Computed values

## tetragonal Ti2Pt2SiGe (P-4m2, tetragonal), Cu on the Pt site, 1 in 8
r²SCAN results
lattice parameter along the a axis: 4.160 Å
c-axis length: 5.889 Å
average of the 8 shortest interatomic distances from the doping site: 2.501 Å
volume change per atom: -1.104 %

## matlockite-type BaFI (P4/nmm, tetragonal), Te on the I site, 1 in 8
PBE results
lattice parameter along the a axis: 4.635 Å
average of the 18 shortest interatomic distances from the doping site: 4.047 Å
volume change per atom: 0.094 %